Calculated properties

crystal & case & theory & remark & IR intensity per cell with the field normal to the surface [km/mol] \\
\hline
hydroxylated monoclinic HfO2(-111), with 2.3 terminal OH and 2.3 bridging OH per nm² & band of the bend of OH bonded to two Hf (the 3rd highest in wavenumber of 3 such; one mode per cell) at the reacting site after the step O-H* + HfCl4 → O-HfCl3* + HCl, 1.3 nm² cell & DFT (PBEsol) & not checked against measurements; the product may have lower forms & 67 \\